Relaxed structures from a DFT study of Nb at the coincidence interface of Ir(111) with Ti-terminated TiN(111)

They can include metastable forms and reference structures, such as a clean host or a free molecule. Learned potentials proposed many of the starting structures, and made any amorphous part.

A slab (Ir95N39NbTi52, net moment 8.3 μB), relaxed in r2SCAN with the first 42 atoms held:
187
Lattice="10.8748 0 0 -5.4374 9.4178 0 0 0 33.45" pbc="T T F"
N 9.21 0.513 12.511
N 1.273 1.18 12.511
N 4.221 1.892 12.548
N 7.12 2.71 12.548
N -0.82 3.412 12.482
N 2.065 4.091 12.491
N 4.962 4.812 12.548
N -2.931 5.579 12.491
N -0.003 6.277 12.458
N 2.887 7.002 12.482
N 5.82 7.72 12.511
N -2.076 8.417 12.482
N 0.857 9.162 12.491
Ti 2.953 0.66 13.664
Ti 5.983 1.402 13.664
Ti 8.821 2.228 13.664
Ti 0.802 2.857 13.676
Ti 3.657 3.531 13.664
Ti 6.663 4.481 13.664
Ti -1.256 5.127 13.667
Ti 1.619 5.767 13.667
Ti 4.529 6.525 13.664
Ti -3.367 7.29 13.676
Ti -0.372 7.937 13.667
Ti 2.556 8.684 13.676
Ti 5.435 9.417 13.651
Ir -0.034 1.551 15.805
Ir -1.351 3.859 15.848
Ir -0.003 6.277 15.814
Ir 2.764 6.319 15.848
Ir 4.106 8.614 15.805
Ir -4.081 8.667 15.805
Ir -1.423 8.653 15.848
Ir 8.103 1.493 15.865
Ir 2.675 1.649 15.865
Ir 1.406 3.979 15.853
Ir -2.698 6.206 15.853
Ir 5.525 6.271 15.865
Ir 1.283 8.647 15.853
Ir 5.364 1.596 15.988
Ir 6.804 3.847 15.988
Ir 4.135 3.97 15.988
Ti 2.924 0.724 6.503
Ti 5.852 1.449 6.509
Ti 8.778 2.172 6.503
Ti 0.834 2.896 6.502
Ti 3.762 3.62 6.509
Ti 6.687 4.344 6.509
Ti -1.259 5.067 6.503
Ti 1.672 5.795 6.503
Ti 4.598 6.518 6.503
Ti -3.351 7.243 6.502
Ti -0.424 7.969 6.503
Ti 2.506 8.693 6.502
Ti 5.434 9.417 6.5
N 4.599 0.241 7.615
N 7.526 0.969 7.615
N -0.42 1.69 7.61
N 2.51 2.411 7.615
N 5.434 3.138 7.619
N 8.36 3.863 7.615
N 0.416 4.585 7.61
N 3.343 5.31 7.615
N 6.267 6.034 7.615
N -1.678 6.76 7.61
N 1.252 7.486 7.61
N 4.178 8.21 7.61
N -3.768 8.931 7.61
Ti 9.199 0.485 8.817
Ti 1.255 1.204 8.817
Ti 4.184 1.93 8.829
Ti 7.106 2.66 8.829
Ti -0.842 3.381 8.82
Ti 2.087 4.098 8.819
Ti 5.013 4.824 8.829
Ti -2.935 5.556 8.818
Ti -0.003 6.277 8.812
Ti 2.925 6.998 8.82
Ti 5.85 7.725 8.817
Ti -2.091 8.452 8.82
Ti 0.839 9.177 8.818
N 2.929 0.716 10.066
N 5.856 1.452 10.076
N 8.783 2.179 10.066
N 0.84 2.892 10.06
N 3.763 3.615 10.076
N 6.683 4.346 10.076
N -1.259 5.07 10.055
N 1.67 5.793 10.055
N 4.589 6.518 10.066
N -3.356 7.239 10.06
N -0.421 7.968 10.055
N 2.506 8.7 10.06
N 5.434 9.416 10.063
Ti 4.613 0.233 11.319
Ti 7.543 0.978 11.313
Ti -0.409 1.695 11.297
Ti 2.509 2.391 11.312
Ti 8.36 3.878 11.319
Ti 0.423 4.585 11.309
Ti 3.33 5.301 11.319
Ti 6.251 6.044 11.312
Ti -1.68 6.753 11.31
Ti 1.249 7.492 11.309
Ti 4.168 8.217 11.297
Ti -3.768 8.919 11.297
Ti 5.434 3.138 11.352
Ir 1.343 0.805 18.111
Ir 9.502 0.764 18.111
Ir 0.006 3.152 18.12
Ir -1.343 5.48 18.136
Ir 1.358 5.517 18.137
Ir 6.835 5.472 18.147
Ir -2.713 7.832 18.114
Ir -0.025 7.835 18.137
Ir 2.698 7.847 18.114
Ir 5.457 7.848 18.119
Ir 4.028 0.779 18.154
Ir 6.76 0.757 18.152
Ir 5.434 3.144 18.193
Ir 8.177 3.104 18.156
Ir 2.712 3.185 18.151
Ir 4.093 5.531 18.152
Ir 2.71 0.001 20.326
Ir 8.14 0.006 20.323
Ir -1.35 2.34 20.347
Ir 1.359 2.352 20.345
Ir 0.008 4.705 20.346
Ir 5.443 4.702 20.347
Ir -1.372 7.056 20.346
Ir 1.356 7.073 20.346
Ir 4.081 7.08 20.347
Ir 6.791 7.061 20.344
Ir 5.435 9.414 20.335
Ir 6.796 2.344 20.369
Ir 4.067 2.357 20.369
Ir -2.711 4.694 20.355
Ir 2.725 4.728 20.355
Ir -0.022 9.414 20.359
Ir -0.002 1.558 22.58
Ir 2.71 1.563 22.582
Ir 5.434 1.566 22.582
Ir 8.159 1.564 22.583
Ir -1.362 3.919 22.576
Ir 1.358 3.921 22.575
Ir 4.074 3.927 22.583
Ir 6.795 3.926 22.583
Ir -2.728 6.28 22.575
Ir -0.003 6.28 22.57
Ir 2.722 6.285 22.574
Ir 5.434 6.285 22.574
Ir -4.085 8.63 22.573
Ir -1.368 8.63 22.576
Ir 1.36 8.632 22.575
Ir 4.079 8.633 22.574
Ir 1.355 0.772 24.789
Ir 4.072 0.781 24.788
Ir 6.797 0.781 24.788
Ir 9.518 0.773 24.789
Ir 0 3.132 24.782
Ir 2.718 3.137 24.777
Ir 5.435 3.141 24.789
Ir 8.154 3.136 24.779
Ir -1.366 5.494 24.779
Ir 1.362 5.498 24.778
Ir 4.081 5.501 24.785
Ir 6.787 5.5 24.786
Ir -2.733 7.848 24.786
Ir -0.005 7.849 24.776
Ir 2.725 7.851 24.786
Nb 5.433 7.847 24.871
Ir 4.07 2.355 26.948
Ir 6.801 2.357 26.949
Ir 0 4.707 26.944
Ir 2.709 4.698 26.95
Ir 8.161 4.697 26.949
Ir -1.35 7.059 26.948
Ir 1.345 7.062 26.948
Ir -0.003 9.41 26.947
Ir -1.365 2.364 26.951
Ir 1.364 2.363 26.952
Ir 5.433 4.718 26.964
Ir 4.08 7.066 27
Ir 6.788 7.062 26.999
Ir -2.732 9.409 26.965
Ir 2.725 9.413 26.965
Ir 5.434 9.409 27.001

A slab (Ir95N39NbTi52, net moment 8.3 μB), relaxed in r2SCAN with the first 42 atoms held:
187
Lattice="10.8748 0 0 -5.4374 9.4178 0 0 0 33.45" pbc="T T F"
N 9.21 0.513 12.511
N 1.273 1.18 12.511
N 4.221 1.892 12.548
N 7.12 2.71 12.548
N -0.82 3.412 12.482
N 2.065 4.091 12.491
N 4.962 4.812 12.548
N -2.931 5.579 12.491
N -0.003 6.277 12.458
N 2.887 7.002 12.482
N 5.82 7.72 12.511
N -2.076 8.417 12.482
N 0.857 9.162 12.491
Ti 2.953 0.66 13.664
Ti 5.983 1.402 13.664
Ti 8.821 2.228 13.664
Ti 0.802 2.857 13.676
Ti 3.657 3.531 13.664
Ti 6.663 4.481 13.664
Ti -1.256 5.127 13.667
Ti 1.619 5.767 13.667
Ti 4.529 6.525 13.664
Ti -3.367 7.29 13.676
Ti -0.372 7.937 13.667
Ti 2.556 8.684 13.676
Ti 5.435 9.417 13.651
Ir -0.034 1.551 15.805
Ir -1.351 3.859 15.848
Ir -0.003 6.277 15.814
Ir 2.764 6.319 15.848
Ir 4.106 8.614 15.805
Ir -4.081 8.667 15.805
Ir -1.423 8.653 15.848
Ir 8.103 1.493 15.865
Ir 2.675 1.649 15.865
Ir 1.406 3.979 15.853
Ir -2.698 6.206 15.853
Ir 5.525 6.271 15.865
Ir 1.283 8.647 15.853
Ir 5.364 1.596 15.988
Ir 6.804 3.847 15.988
Ir 4.135 3.97 15.988
Ti 2.924 0.724 6.504
Ti 5.852 1.449 6.509
Ti 8.778 2.171 6.503
Ti 0.834 2.896 6.502
Ti 3.762 3.62 6.509
Ti 6.687 4.344 6.509
Ti -1.259 5.067 6.503
Ti 1.672 5.795 6.503
Ti 4.598 6.518 6.503
Ti -3.351 7.243 6.502
Ti -0.424 7.969 6.503
Ti 2.506 8.693 6.502
Ti 5.434 9.417 6.5
N 4.599 0.241 7.615
N 7.526 0.968 7.615
N -0.42 1.69 7.61
N 2.51 2.411 7.615
N 5.434 3.138 7.619
N 8.36 3.863 7.615
N 0.416 4.585 7.61
N 3.343 5.31 7.615
N 6.267 6.034 7.615
N -1.678 6.76 7.61
N 1.252 7.486 7.61
N 4.178 8.21 7.61
N -3.768 8.931 7.61
Ti 9.199 0.485 8.817
Ti 1.255 1.204 8.817
Ti 4.184 1.929 8.829
Ti 7.106 2.66 8.829
Ti -0.842 3.381 8.82
Ti 2.087 4.098 8.818
Ti 5.013 4.824 8.829
Ti -2.935 5.556 8.818
Ti -0.003 6.277 8.812
Ti 2.925 6.998 8.82
Ti 5.85 7.725 8.817
Ti -2.091 8.452 8.82
Ti 0.839 9.177 8.818
N 2.929 0.716 10.066
N 5.856 1.452 10.076
N 8.784 2.179 10.066
N 0.84 2.892 10.06
N 3.763 3.615 10.076
N 6.683 4.346 10.075
N -1.259 5.07 10.055
N 1.67 5.793 10.054
N 4.589 6.518 10.066
N -3.356 7.239 10.06
N -0.421 7.968 10.055
N 2.506 8.7 10.06
N 5.434 9.416 10.063
Ti 4.613 0.233 11.319
Ti 7.543 0.978 11.312
Ti -0.409 1.695 11.296
Ti 2.509 2.392 11.312
Ti 8.36 3.878 11.319
Ti 0.423 4.585 11.31
Ti 3.329 5.301 11.319
Ti 6.251 6.043 11.312
Ti -1.68 6.753 11.309
Ti 1.249 7.491 11.309
Ti 4.168 8.217 11.297
Ti -3.768 8.919 11.296
Ti 5.434 3.138 11.352
Ir 1.344 0.804 18.113
Ir 9.502 0.763 18.113
Ir 0.005 3.151 18.118
Ir -1.344 5.479 18.134
Ir 6.834 5.472 18.149
Ir -2.714 7.832 18.116
Ir -0.026 7.838 18.134
Ir 2.699 7.85 18.117
Ir 5.457 7.848 18.113
Ir 4.032 0.782 18.153
Ir 6.756 0.76 18.151
Ir 5.436 3.137 18.193
Ir 8.175 3.102 18.156
Ir 2.715 3.181 18.15
Ir 1.357 5.516 18.152
Ir 4.096 5.53 18.155
Ir 8.153 0.004 20.343
Ir 9.522 2.338 20.345
Ir 1.359 2.35 20.339
Ir 0.007 4.704 20.346
Ir -1.373 7.056 20.34
Ir 1.354 7.073 20.345
Ir 4.082 7.08 20.341
Ir 6.795 7.06 20.342
Ir -2.738 9.412 20.344
Ir 5.436 9.416 20.333
Ir 5.415 -0.001 20.355
Ir 6.796 2.344 20.375
Ir 4.07 2.353 20.365
Ir 2.724 4.726 20.354
Ir 5.446 4.713 20.365
Ir 8.161 4.692 20.354
Ir -1.346 3.927 22.543
Ir 1.358 8.617 22.543
Ir -0.006 1.567 22.579
Ir 2.717 1.567 22.581
Ir 5.437 1.568 22.59
Ir 8.154 1.567 22.59
Ir 1.356 3.921 22.567
Ir 4.061 3.933 22.551
Ir 6.797 3.919 22.589
Ir -2.722 6.273 22.573
Ir -0.003 6.277 22.561
Ir 2.717 6.281 22.567
Ir 5.435 6.276 22.58
Ir -4.083 8.632 22.58
Ir -1.361 8.633 22.573
Ir 4.074 8.636 22.579
Ir 1.358 0.787 24.789
Ir 4.083 0.787 24.791
Ir 6.794 0.802 24.839
Ir 9.508 0.786 24.794
Ir -0.006 3.145 24.767
Ir 2.722 3.146 24.766
Ir 5.453 3.128 24.841
Ir 8.139 3.126 24.84
Ir -1.356 5.481 24.764
Ir 1.357 5.494 24.787
Ir 4.072 5.486 24.768
Ir 6.797 5.483 24.789
Ir -2.718 7.842 24.786
Ir 0.005 7.847 24.764
Ir 2.705 7.849 24.767
Ir 5.431 7.845 24.789
Ir -0.012 4.699 26.946
Ir 2.729 4.702 26.946
Ir 1.358 7.077 26.945
Ir 2.721 0 26.959
Ir 10.871 -0.001 26.961
Ir -1.325 2.331 26.962
Ir 4.043 2.332 26.962
Ir 1.36 2.356 26.965
Ir -2.722 4.745 26.961
Ir 5.437 4.749 26.961
Ir -1.358 7.058 26.961
Ir 4.072 7.061 26.964
Ir 6.794 7.056 26.959
Ir -0.037 9.398 26.96
Ir 2.752 9.4 26.962
Nb 6.795 2.352 27.058

A slab (Ir96N39NbTi52, net moment 7.7 μB), relaxed in r2SCAN with the first 42 atoms held:
188
Lattice="10.8748 0 0 -5.4374 9.4178 0 0 0 33.45" pbc="T T F"
N 9.21 0.513 12.511
N 1.273 1.18 12.511
N 4.221 1.892 12.548
N 7.12 2.71 12.548
N -0.82 3.412 12.482
N 2.065 4.091 12.491
N 4.962 4.812 12.548
N -2.931 5.579 12.491
N -0.003 6.277 12.458
N 2.887 7.002 12.482
N 5.82 7.72 12.511
N -2.076 8.417 12.482
N 0.857 9.162 12.491
Ti 2.953 0.66 13.664
Ti 5.983 1.402 13.664
Ti 8.821 2.228 13.664
Ti 0.802 2.857 13.676
Ti 3.657 3.531 13.664
Ti 6.663 4.481 13.664
Ti -1.256 5.127 13.667
Ti 1.619 5.767 13.667
Ti 4.529 6.525 13.664
Ti -3.367 7.29 13.676
Ti -0.372 7.937 13.667
Ti 2.556 8.684 13.676
Ti 5.435 9.417 13.651
Ir -0.034 1.551 15.805
Ir -1.351 3.859 15.848
Ir -0.003 6.277 15.814
Ir 2.764 6.319 15.848
Ir 4.106 8.614 15.805
Ir -4.081 8.667 15.805
Ir -1.423 8.653 15.848
Ir 8.103 1.493 15.865
Ir 2.675 1.649 15.865
Ir 1.406 3.979 15.853
Ir -2.698 6.206 15.853
Ir 5.525 6.271 15.865
Ir 1.283 8.647 15.853
Ir 5.364 1.596 15.988
Ir 6.804 3.847 15.988
Ir 4.135 3.97 15.988
Nb 5.019 4.832 4.48
Ti 2.926 0.728 6.497
Ti 5.84 1.491 6.49
Ti 8.762 2.186 6.495
Ti 0.855 2.902 6.493
Ti 3.81 3.669 6.516
Ti 6.622 4.363 6.517
Ti -1.265 5.067 6.496
Ti 1.717 5.785 6.485
Ti 4.616 6.453 6.513
Ti -3.384 7.211 6.483
Ti -0.425 7.97 6.487
Ti 2.51 8.688 6.496
Ti 5.429 9.394 6.49
N 4.601 0.242 7.597
N 7.517 0.969 7.595
N -0.42 1.69 7.583
N 2.503 2.397 7.609
N 8.376 3.863 7.611
N 0.42 4.593 7.59
N -1.68 6.762 7.592
N 1.252 7.484 7.593
N 4.169 8.223 7.606
N -3.763 8.924 7.59
N 5.433 3.138 7.671
N 3.345 5.31 7.668
N 6.267 6.033 7.668
Ti 9.193 0.498 8.808
Ti 1.246 1.193 8.808
Ti 4.171 1.919 8.829
Ti 7.12 2.658 8.83
Ti -0.829 3.38 8.811
Ti 2.078 4.087 8.818
Ti -2.918 5.551 8.818
Ti 0.001 6.276 8.798
Ti 2.922 7.015 8.821
Ti 5.845 7.739 8.818
Ti -2.093 8.449 8.805
Ti 0.838 9.18 8.804
Ti 5.013 4.824 8.898
N -0.421 7.968 10.046
N 10.868 0.001 10.061
N 2.926 0.71 10.062
N 5.856 1.452 10.072
N 8.788 2.181 10.064
N 0.84 2.888 10.058
N 3.757 3.609 10.086
N 6.691 4.344 10.086
N -1.252 5.07 10.05
N 1.67 5.794 10.051
N 4.587 6.526 10.077
N -3.355 7.239 10.056
N 2.503 8.706 10.056
Ti 4.615 0.231 11.317
Ti 7.542 0.974 11.311
Ti -0.409 1.694 11.292
Ti 2.51 2.394 11.307
Ti 8.358 3.878 11.314
Ti 0.42 4.588 11.308
Ti 3.325 5.303 11.323
Ti 6.255 6.046 11.317
Ti -1.68 6.756 11.307
Ti 1.246 7.491 11.307
Ti 4.17 8.214 11.292
Ti -3.764 8.921 11.296
Ti 5.435 3.134 11.357
Ir 1.344 0.803 18.115
Ir 9.502 0.763 18.115
Ir 0.006 3.152 18.118
Ir -1.343 5.479 18.135
Ir 1.357 5.517 18.135
Ir -2.714 7.833 18.119
Ir -0.025 7.837 18.136
Ir 2.699 7.848 18.119
Ir 5.458 7.848 18.115
Ir 4.033 0.782 18.155
Ir 6.756 0.759 18.152
Ir 5.434 3.138 18.193
Ir 8.176 3.102 18.156
Ir 2.713 3.183 18.151
Ir 4.094 5.53 18.155
Ir 6.833 5.472 18.151
Ir 8.152 0 20.343
Ir -1.349 2.341 20.345
Ir 1.36 2.354 20.343
Ir 0.008 4.705 20.344
Ir -1.369 7.055 20.345
Ir 1.354 7.072 20.345
Ir 4.08 7.079 20.345
Ir 6.795 7.06 20.343
Ir -2.737 9.412 20.345
Ir 5.435 9.416 20.334
Ir 6.797 2.344 20.364
Ir 4.067 2.356 20.364
Ir -2.708 4.693 20.354
Ir 2.723 4.726 20.354
Ir 5.442 4.714 20.364
Ir -0.021 9.413 20.354
Ir -0.001 1.566 22.577
Ir 2.713 1.565 22.578
Ir 5.435 1.566 22.578
Ir 8.158 1.566 22.578
Ir -1.359 3.921 22.571
Ir 1.357 3.922 22.57
Ir 4.074 3.925 22.578
Ir 6.797 3.923 22.578
Ir -2.721 6.278 22.57
Ir -0.002 6.277 22.564
Ir 2.717 6.28 22.571
Ir 5.435 6.282 22.578
Ir -4.083 8.632 22.577
Ir -1.365 8.63 22.571
Ir 1.358 8.632 22.57
Ir 4.077 8.634 22.577
Ir 1.357 0.782 24.786
Ir 4.075 0.782 24.783
Ir 6.795 0.783 24.783
Ir 9.515 0.783 24.787
Ir 0 3.138 24.782
Ir 2.716 3.139 24.782
Ir 5.436 3.138 24.784
Ir 8.157 3.137 24.783
Ir -1.359 5.491 24.78
Ir 1.357 5.495 24.779
Ir 4.076 5.495 24.783
Ir 6.796 5.492 24.782
Ir -2.721 7.845 24.782
Ir -0.004 7.846 24.779
Ir 2.715 7.848 24.783
Ir 5.435 7.848 24.787
Ir 8.154 0.001 26.956
Ir -1.359 2.353 26.956
Ir 1.361 2.353 26.956
Ir 4.077 2.352 26.954
Ir 6.795 2.353 26.954
Ir 0.001 4.707 26.952
Ir 2.718 4.708 26.953
Ir 5.436 4.707 26.954
Ir 8.156 4.706 26.953
Ir -1.361 7.06 26.952
Ir 1.358 7.063 26.952
Ir 4.076 7.063 26.955
Ir 6.794 7.06 26.955
Ir -2.72 9.415 26.956
Ir -0.002 9.417 26.953
Ir 5.436 9.417 26.958

A slab (Ir96N39NbTi52, net moment 3.3 μB), relaxed in r2SCAN with the first 42 atoms held:
188
Lattice="10.8748 0 0 -5.4374 9.4178 0 0 0 33.45" pbc="T T F"
N 9.21 0.513 12.511
N 1.273 1.18 12.511
N 4.221 1.892 12.548
N 7.12 2.71 12.548
N -0.82 3.412 12.482
N 2.065 4.091 12.491
N 4.962 4.812 12.548
N -2.931 5.579 12.491
N -0.003 6.277 12.458
N 2.887 7.002 12.482
N 5.82 7.72 12.511
N -2.076 8.417 12.482
N 0.857 9.162 12.491
Ti 2.953 0.66 13.664
Ti 5.983 1.402 13.664
Ti 8.821 2.228 13.664
Ti 0.802 2.857 13.676
Ti 3.657 3.531 13.664
Ti 6.663 4.481 13.664
Ti -1.256 5.127 13.667
Ti 1.619 5.767 13.667
Ti 4.529 6.525 13.664
Ti -3.367 7.29 13.676
Ti -0.372 7.937 13.667
Ti 2.556 8.684 13.676
Ti 5.435 9.417 13.651
Ir -0.034 1.551 15.805
Ir -1.351 3.859 15.848
Ir -0.003 6.277 15.814
Ir 2.764 6.319 15.848
Ir 4.106 8.614 15.805
Ir -4.081 8.667 15.805
Ir -1.423 8.653 15.848
Ir 8.103 1.493 15.865
Ir 2.675 1.649 15.865
Ir 1.406 3.979 15.853
Ir -2.698 6.206 15.853
Ir 5.525 6.271 15.865
Ir 1.283 8.647 15.853
Ir 5.364 1.596 15.988
Ir 6.804 3.847 15.988
Ir 4.135 3.97 15.988
Nb 5.019 4.82 4.472
Ti 2.929 0.729 6.495
Ti 5.839 1.489 6.484
Ti 8.762 2.187 6.494
Ti 0.856 2.902 6.493
Ti 3.809 3.666 6.527
Ti 6.624 4.361 6.527
Ti -1.266 5.069 6.495
Ti 1.713 5.785 6.48
Ti 4.615 6.453 6.521
Ti -3.38 7.211 6.478
Ti -0.424 7.969 6.487
Ti 2.508 8.686 6.494
Ti 5.429 9.393 6.49
N 4.6 0.241 7.597
N 7.52 0.968 7.594
N -0.419 1.689 7.582
N 2.503 2.397 7.609
N 8.376 3.862 7.61
N 0.42 4.59 7.59
N -1.679 6.761 7.592
N 1.251 7.484 7.592
N 4.17 8.222 7.604
N -3.765 8.925 7.589
N 5.433 3.137 7.672
N 3.344 5.31 7.668
N 6.268 6.033 7.668
Ti 9.197 0.495 8.807
Ti 1.247 1.195 8.807
Ti 4.173 1.918 8.831
Ti 7.118 2.656 8.831
Ti -0.832 3.378 8.81
Ti 2.079 4.089 8.82
Ti -2.919 5.552 8.819
Ti 0.003 6.275 8.798
Ti 2.921 7.013 8.822
Ti 5.846 7.736 8.819
Ti -2.095 8.448 8.805
Ti 0.838 9.182 8.803
Ti 5.013 4.823 8.9
N -0.421 7.968 10.046
N 10.869 0.001 10.061
N 2.926 0.71 10.062
N 5.856 1.451 10.072
N 8.788 2.18 10.064
N 0.839 2.888 10.057
N 3.757 3.609 10.086
N 6.691 4.344 10.085
N -1.252 5.069 10.05
N 1.669 5.794 10.051
N 4.587 6.526 10.076
N -3.355 7.239 10.056
N 2.503 8.706 10.056
Ti 4.615 0.231 11.316
Ti 7.542 0.974 11.31
Ti -0.41 1.694 11.292
Ti 2.51 2.394 11.308
Ti 8.358 3.878 11.315
Ti 0.42 4.587 11.308
Ti 3.325 5.303 11.324
Ti 6.255 6.047 11.318
Ti -1.68 6.756 11.307
Ti 1.246 7.491 11.307
Ti 4.17 8.215 11.293
Ti -3.764 8.921 11.295
Ti 5.435 3.133 11.358
Ir 1.344 0.803 18.115
Ir 9.502 0.763 18.115
Ir 0.006 3.152 18.118
Ir -1.343 5.479 18.135
Ir 1.357 5.517 18.135
Ir -2.714 7.833 18.119
Ir -0.025 7.837 18.136
Ir 2.699 7.848 18.119
Ir 5.458 7.848 18.115
Ir 4.033 0.782 18.155
Ir 6.756 0.759 18.152
Ir 5.434 3.138 18.193
Ir 8.176 3.102 18.156
Ir 2.713 3.183 18.151
Ir 4.094 5.53 18.155
Ir 6.833 5.472 18.151
Ir 8.152 0 20.343
Ir -1.349 2.341 20.345
Ir 1.36 2.354 20.343
Ir 0.008 4.705 20.344
Ir -1.369 7.054 20.345
Ir 1.355 7.072 20.345
Ir 4.08 7.079 20.345
Ir 6.795 7.06 20.343
Ir -2.737 9.411 20.345
Ir 5.435 9.416 20.334
Ir 6.797 2.344 20.364
Ir 4.067 2.356 20.364
Ir -2.708 4.692 20.354
Ir 2.723 4.726 20.354
Ir 5.442 4.714 20.364
Ir -0.021 9.413 20.354
Ir -0.001 1.566 22.577
Ir 2.713 1.565 22.578
Ir 5.435 1.566 22.578
Ir 8.159 1.566 22.578
Ir -1.359 3.921 22.571
Ir 1.357 3.922 22.57
Ir 4.074 3.924 22.578
Ir 6.797 3.923 22.578
Ir -2.721 6.277 22.57
Ir -0.002 6.277 22.564
Ir 2.717 6.28 22.571
Ir 5.435 6.281 22.578
Ir -4.083 8.632 22.577
Ir -1.365 8.63 22.571
Ir 1.358 8.631 22.57
Ir 4.077 8.634 22.577
Ir 1.357 0.782 24.786
Ir 4.075 0.782 24.783
Ir 6.795 0.782 24.783
Ir 9.515 0.783 24.787
Ir 0 3.138 24.782
Ir 2.717 3.138 24.782
Ir 5.436 3.138 24.784
Ir 8.157 3.137 24.783
Ir -1.359 5.491 24.779
Ir 1.357 5.494 24.779
Ir 4.076 5.495 24.783
Ir 6.796 5.492 24.782
Ir -2.721 7.845 24.782
Ir -0.004 7.845 24.779
Ir 2.715 7.848 24.783
Ir 5.435 7.848 24.786
Ir 8.154 0 26.956
Ir -1.359 2.353 26.956
Ir 1.361 2.352 26.956
Ir 4.077 2.352 26.954
Ir 6.796 2.353 26.954
Ir 0.001 4.707 26.952
Ir 2.719 4.708 26.953
Ir 5.436 4.707 26.954
Ir 8.156 4.706 26.953
Ir -1.361 7.06 26.952
Ir 1.358 7.063 26.952
Ir 4.076 7.063 26.955
Ir 6.795 7.06 26.955
Ir -2.72 9.415 26.956
Ir -0.002 9.416 26.953
Ir 5.436 9.416 26.958
